Simulation summary

Calculations on LiSrMnF6 (Cc) with DFT-r2SCAN yield a largest spin moment on one atom of 3.740 μB. With PBE+U, we obtain for a sheet of VS2 (+2% biaxial strain in its plane) a largest spin moment on one atom of 1.126 μB.